Calculated properties

According to PBEsol, Sr3Ca2ZnN3Cl3 (Cm) has a G_Hill of 33.21 GPa, a VRH Young's modulus of 83.42 GPa, a highest Gamma-point phonon wavenumber of the calculated cell of 441.4 1/cm, a ΔE_mix vs. R3m SrCaNCl and R3m SrZnNCl of -46.15 meV per atom, a Poisson's ratio (Hill) of 0.256 and a polycrystalline longitudinal sound velocity of 5.085 km s⁻¹.

At the SevenNet-l3i5 (machine-learned potential) level, Sc4InSnC2 (P-6m2) shows a G_Hill of 48.05 GPa, a VRH Young's modulus of 121.8 GPa, a C11 of 158.4 GPa, a C12 of 61.88 GPa, a C13 of 55.30 GPa and a C33 of 130.6 GPa.